{"formula": "o-Hf0.5Zr0.5O2 (Pca2₁, polar)", "case": "ε = 0% (biaxial), (001) film, Hf16Zr16O64 SQS supercell, uniform P reversal, oxygen moving across the cation planes via a Pbcm structure", "xc": "r²SCAN+rVV10", "V_TS per cation [Å^3]": 32.65, "theoretical E_gap (at the transition state) [eV]": 4.7}
{"formula": "layered hexagonal (held flat) Al0.75Sc0.25N with La on 8.33% of the cation sites", "case": "clamped to the wurtzite phase's (0001) plane at 0% biaxial strain, one quasi-random Al32Sc12La4N48 cell", "xc": "r²SCAN+rVV10", "cell volume per cation [Å^3]": 22.06, "ratio of lattice constants c/a": 1.428, "σ_∥ (mean in-plane stress, tensile positive) [GPa]": -23.1}